Computed values

- amorphous InGaZnO4 of low density (4.75 g/cm³), O atom (bonded to 2 In and 1 Ga; 2.77 Å from the defect) at interstitial H (charge -1; as a hydroxyl; nearest metals Zn at 2.4 Å, In at 2.6 Å, In at 2.6 Å, In at 2.9 Å and Zn at 3.2 Å): r2SCAN meta-GGA (remark: such values missed their lab check; a learned potential made the glass; it may ionize in a larger cell; metals trap two of the electrons, and in HSE06 such forms are almost never as stable as charge +1) quadrupole coupling C_Q of ¹⁷O 5.38 MHz, field-gradient asymmetry η 0.04
- Ru at the coincidence interface of Cu(111) with N-terminated wurtzite AlN(000-1), one solute atom per 0.72 nm², matched at 13:9 surface cells, rotated by 13.9°, AlN strained by -2.2% and -2.2%: RPBE (remark: not checked against measurements; an idealized interface, with no sites tried inside the AlN) segregation energy from a substitutional site in bulk Cu (negative if bound) (most stable site) -0.26 eV
- non-crystalline In–Ga–Zn oxide with [In]:[Ga]:[Zn] = 1:1:2, In atom (neighbours O at 2.09, 2.12, 2.14, 2.16 and 2.37 Å; nearest metal Ga at 3.08 Å; 4.77 Å from the defect) at an O vacancy holding one H (charge 0; as H on metal; the missing O was bonded to 1 In and 2 Zn; nearest metals In at 1.6 Å, Zn at 2.2 Å, Zn at 2.4 Å, Zn at 3.1 Å and Ga at 3.4 Å): LAK on r2SCAN geometries (remark: a learned potential made the glass; it may ionize in a larger cell; this form is never the stable one in HSE06) net s spin on the atom (in its PAW sphere) 0.009 electrons, net p spin on the atom (in its PAW sphere) 0.004 electrons, net d spin on the atom (in its PAW sphere) 0.001 electrons
- gas-phase ion-pair formation e⁻ + Ge(OMe)3 → Ge(OMe)2⁻ + OCH3⁺ (rearranged) + e⁻: B2GP-PLYP-D3(BJ)//ωB97X-D3(BJ) (remark: not checked against measurements) thermochemical threshold energy at 0 K 8.52 eV
- amorphous HfO2 with 6.7 OH per nm², surface O atom (bonded to 2 H and Hf; donating an H bond to Cl, donating an H bond to O; 1.2 Å below the adsorbate-free surface's top heavy atom) beside intact adsorbed BCl3, coverage 0.84 per nm²: r2SCAN ΔSCF on r2SCAN+rVV10 geometries (remark: its lab check passed, but had no case like this; one small patch, and a learned potential made the glass; a bond of the surface opens) core-level O 1s binding energy (from the vacuum level of the adsorbate-free surface, calibrated to one measured line) 537.60 eV, core-level O 1s binding-energy shift (relative to the substrate's own line) 3.25 eV, initial-state part of the O 1s shift (relative to the substrate's own line) 1.73 eV, final-state (screening) part of the O 1s shift (relative to the substrate's own line) 1.52 eV
- O-precovered Mo(110) (6.2 O per nm²) with adsorbed MoI, 1.12 nm² cell: rev-vdW-DF2 net Bader charge on the adsorbate -0.17 e, work function change on adsorption -0.49 eV, highest harmonic wavenumber of the adsorbate 228 cm-1
- methylated a-SiO2 (SiOCH model) with 2.8 Si-CH3 and 1.4 OH per nm², reaction Ru(dmbd)(CO)3 → Ru(dmbd)(CO)2* + CO (Ru(dmbd)(CO)3 = tricarbonyl(2,3-dimethylbutadiene)ruthenium), 1.45 nm² cell: optB88-vdW//r2SCAN+rVV10 (remark: not checked against measurements; one patch of a glass that a learned potential made; the slab may have a lower form) reaction energy (from the separated reactants to the adsorbed products) 0.43 eV, reaction energy (from the separated reactants to the separated products) 0.87 eV, desorption energy of the gaseous product 0.44 eV
- clean Si(001)-(2×1) surface, reaction SiH3CH3(g) → SiH2CH3* + H* (dissociative adsorption; SiH2CH3 goes to the Si atom and H to the Ga atom) at the two atoms of one dimer (bare Si and bare Ga), 2.36 nm² cell: transition-state theory on HSE06-D3(BJ)//r2SCAN+rVV10 (remark: r2SCAN+rVV10 missed its lab check on barriers; a lower path may exist) log10 of the rate constant of crossing the barrier in s⁻¹ (from the adsorbed state, 800 °C) 9.1, log10 of the rate constant of crossing the barrier in s⁻¹ (from the adsorbed state, 1000 °C) 9.6
- polar dissociation of an isolated Si(GeH3)Cl3 molecule to SiCl3⁻ and GeH3⁺ by electron impact: ωB97M-V//ωB97X-D3(BJ) (remark: not checked against measurements) thermochemical threshold energy at 0 K 8.04 eV
- Cl⁺ fragment ion production via e⁻ + CoH2Cl → CoH2 + Cl⁺ + 2e⁻ in the gas phase: B2GP-PLYP-D3(BJ)//ωB97X-D3(BJ) (remark: not checked against measurements; a ground state's spin is unsure; a species has a lower, rearranged form) thermochemical threshold energy at 0 K 15.36 eV
- zinc blende AlN with Ca on 8.33% of the cation sites and Zr on 8.33% of the cation sites, stress-free, one quasi-random Al40Ca4Zr4N48 cell: r2SCAN meta-GGA (remark: the same calculation in HSE06 missed its lab check) computed band gap (counting any defect levels) 2.35 eV
- AlN(10-10) with one NH2 on each surface Al atom and one H on each surface N atom, Hf atom (in H4HfN2; bonded to 2 N, and to 3 N of the surface) of the adsorbed product of the step N-H* + N-Hf(NH2)3* → (N)2Hf(NH2)2* + NH3 (earlier: HfCl4 binds at N-H and loses Cl as HCl, then NH3 replaces the grafted group's Cl with NH2, releasing HCl (three times)), coverage 1.08 per nm²: r2SCAN+rVV10 (remark: the product may have lower forms) bond length Hf-N 2.06 Å, shortest bond length Hf-N (to the surface) 2.05 Å, longest bond length Hf-N (to the surface) 2.35 Å, height above the adsorbate-free surface's top heavy atom 0.4 Å
- diamond (C), substitutional N impurity, charge +1: GGA-PBEsol distance from N to C (the 4 nearest C) 1.55 Å, stretching force constant between N and C (the 4 nearest C) 6.3 eV/Å²
- Si(111) with each topmost Si atom capped by a single OH group, band of the O-H stretch of OH bonded to Si (9 modes per cell), 1.2 nm² cell: r2SCAN+rVV10 (remark: not checked against measurements; this method's intensities are noisy on Si and Ge, and weak ones by twofold or more; an idealized termination) infrared intensity (per cell, field normal to the surface) 130 km/mol
- L10 PtZn, r2SCAN structure: r2SCAN meta-GGA ballistic conductance per area (across the (001) plane) 0.857 ×10¹⁵ S/m², ballistic conductance per area (across the (100) plane) 0.659 ×10¹⁵ S/m², ballistic conductance per area (across the (110) plane) 0.606 ×10¹⁵ S/m², ballistic conductance per area (across the (101) plane) 0.718 ×10¹⁵ S/m², ballistic conductance per area (across the (111) plane) 0.675 ×10¹⁵ S/m²
- amorphous In-Ga-Zn oxide (In:Ga:Zn = 2:1:1), Zn atom (neighbours O at 1.90, 1.95 and 2.02 Å; H at 1.68 Å; nearest metal Zn at 2.63 Å; 1.68 Å from the defect) at interstitial H (charge -1; as H on metal; nearest metals Zn at 1.7 Å, Zn at 1.7 Å, In at 2.5 Å, Ga at 3.0 Å and Zn at 3.2 Å): LAK ΔSCF on r2SCAN geometries (remark: not checked against measurements; a learned potential made the glass; usually not the lowest form at this charge; without the cell's charged background, about 0.2 eV higher per unit of positive charge) core-level Zn 2p binding-energy shift (relative to its element's mean in the defect-free film) -0.57 eV
- the aqueous cleavage of the Zr-O bond of Zr(OH)2F-OZr(OH)3 (a cluster model of ZrO2) by HF, 3 further explicit waters, etchant at 1 mol/L, a path on which the metal first binds the new group: PBE0-D3(BJ)/SMD//B3LYP-D4 (remark: this method missed its lab check; includes the metal's uptake of water; the metal may hold too few waters; forms with a further bridge, which can be much lower, were left out) Gibbs energy of the reactant complex relative to the separated reactants (25 °C) -51.0 kJ/mol, Gibbs energy of the first transition state relative to the separated reactants (Zr-F forms and H transfer, 25 °C) -14.2 kJ/mol, Gibbs energy of the intermediate relative to the separated reactants (with the bond whole and a new group other than water on the metal, 25 °C) -65.8 kJ/mol, Gibbs energy of the second transition state relative to the separated reactants (Zr-O breaks, 25 °C) -57.8 kJ/mol, Gibbs energy of the product complex relative to the separated reactants (25 °C) -75.1 kJ/mol
- the gas-phase reaction Al(CH3CH(CH2)CH3)2(hfac) → Al(CH3CH(CH2)CH3)(hfac)(CH3) + CH3CHCH2, hfac: hexafluoroacetylacetonate: ωB97M(2)//PBE0-D3(BJ) (remark: not checked against measurements) reaction enthalpy at 298 K 81.0 kJ/mol
- gaseous VO2(OH)⁻, doublet, anion of: hydroxodioxovanadium: ωB97X-D3(BJ) zero-point energy 0.507 eV, lowest harmonic wavenumber 114 cm-1, highest harmonic wavenumber 3914 cm-1
- ligand-exchange pathway from BCl3 + BH3 to BHCl2 + BH2Cl in the gas phase: r2SCAN-D4//ωB97X-D3(BJ) (remark: not checked against measurements) transition-state enthalpy at 298 K (relative to the separated reactants, singlet path, step 2 of 2) -26.4 kJ/mol
- monoclinic S3Ta, r2SCAN structure, axes b < a < c: LAK + Boltzmann transport with a constant mean free path (remark: the same calculation in r2SCAN missed its lab check; without dispersion, so weakly bound layers or chains may lie too far apart; so anisotropic that a polycrystal's value can lie far from the mean; numerically unsure, as it hardly conducts in one direction) apparent carrier density from the size of the mean Hall coefficient at 295 K 0.264 ×10²² cm⁻³
- D019 Al3Y: RPBE + Boltzmann transport (remark: the same calculation in r2SCAN missed its lab check) electron mean free path at 295 K, as ρλ over the phonon-limited resistivity (along a) 10.1 nm, electron mean free path at 295 K, as ρλ over the phonon-limited resistivity (along c) 10.3 nm, current-weighted electron mean free path at 295 K (along a) 10.9 nm, current-weighted electron mean free path at 295 K (along c) 11.1 nm
- adsorbed PO on the Ru/Si-terminated (110) surface of CsCl-type RuSi: rev-vdW-DF2 (remark: this method missed its lab check) formation energy (against H2O(g), PH3(g) and H2(g)) -1.00 eV
- gas-phase reaction GeCl3(SMe) → GeCl3 + SMe: CCSD(T)//PBE0-D3(BJ) (remark: not checked against measurements) bond dissociation enthalpy at 298 K 302.8 kJ/mol
- Cu(111) (clean surface), reaction [C2H3O2]* + HfCl4 → Cl* + [C2H3O2]HfCl3* at a full inhibitor layer of acetic acid (bound by AcOH → C2H3O2* + ½ H2; 6.7 per nm²), 1.48 nm² cell, gas at 10 Pa: transition-state theory on optB88-vdW//r2SCAN+rVV10 (remark: not checked against measurements; the product can fall back, so it assumes a further step that takes 1 s; with estimated vibrations) log10 of the net rate per site in s⁻¹, ignoring competing reactions (150 °C) 0.9, log10 of the net rate per site in s⁻¹, ignoring competing reactions (250 °C) -1.6, log10 of the net rate per site in s⁻¹, ignoring competing reactions (350 °C) -3.3
- hydroxylated α-Al2O3(0001), with 15.3 bridging OH per nm², reaction O-H* + O-WCl4* → (O)2WCl3* + HCl (later ligand exchange; following O-H* + WCl5 → O-WCl4* + HCl; the grafted W is bonded to one O of the surface), 1.37 nm² cell: RPBE//r2SCAN+rVV10 (remark: r2SCAN+rVV10 missed its lab check on barriers) activation barrier 1.05 eV, reverse barrier (from the adsorbed products) 0.69 eV
- the gas-phase reaction InHF2 → InF2 + H: a collision-limit estimate on CCSD(T)//PBE0-D3(BJ) (remark: not checked against measurements) log10 of an upper bound on the high-pressure rate constant in s⁻¹ (200 °C) -15.6, log10 of an upper bound on the high-pressure rate constant in s⁻¹ (300 °C) -10.0, log10 of an upper bound on the high-pressure rate constant in s⁻¹ (400 °C) -6.1
- self-trapped holes (peroxide, charge state +2) in amorphous In-Ga-O (In:Ga = 1:2), Fermi level at the conduction band minimum, against the perfect film: DD-PBE0 (remark: a learned potential made the glass; not checked against measurements, and a related check on crystals missed) standard deviation over sites at the top of the valence band of the formation energy (charge +2) 0.40 eV
- C-covered tetragonal WSi2(112) surface with Si termination (atomic C adlayer), 1.24 nm² cell: RPBE//rev-vdW-DF2 (remark: not checked against measurements; the surface itself rearranges; lies above a mixture of thinner and denser layers in rev-vdW-DF2) mean formation energy per adsorbate (4.8 per nm², against CH4(g) and H2(g)) 2.55 eV, mean formation energy per adsorbate (7.2 per nm², against CH4(g) and H2(g)) 2.57 eV
- Ru(0001) (clean surface), reaction RuO4 → RuO3* + O* at a full inhibitor layer of thiophene (bound by thiophene → C4H4S*; 2.5 per nm²), 1.57 nm² cell, gas at 10 Pa: transition-state theory on optB88-vdW//r2SCAN+rVV10 (remark: not checked against measurements; an unconfirmed saddle; with estimated vibrations) Arrhenius activation energy of the reaction from the adsorbed state (250 °C) 0.53 eV, log10 of the rate constant of the reaction from the adsorbed state in s⁻¹ (250 °C) 8.1, log10 of the reaction probability per collision (250 °C) 0.0
- amorphous MoO3 with 4.1 OH/nm² (model of the native oxide on Mo), reaction MoCl5 → MoCl4* + Cl* at a full inhibitor layer of aniline (bound by aniline + OH* → C6H6N* + H2O; 2.7 per nm²), 1.46 nm² cell, gas at 10 Pa: transition-state theory on optB88-vdW//r2SCAN+rVV10 (remark: not checked against measurements; a structure isn't fully relaxed; from a constrained structure, not a true saddle; one patch of a glass that a learned potential made; the product can fall back, so it assumes a further step that takes 1 s; with estimated vibrations) log10 of the net rate per site in s⁻¹, ignoring competing reactions (250 °C) -3.6, log10 of the net rate per site in s⁻¹, ignoring competing reactions (400 °C) -5.9, log10 of the net rate per site in s⁻¹, ignoring competing reactions (550 °C) -7.2
- zinc-blende BP (F-43m), Cu at an interstitial site, in the growth that favours it most, with chemical potentials relative to the elements of 0 eV for Cu: r2SCAN with HSE06 band edges (remark: a lower state may be missing; not checked against measurements) formation energy with Fermi level at valence band top (charge +1) 3.02 eV, formation energy with Fermi level in mid gap 4.00 eV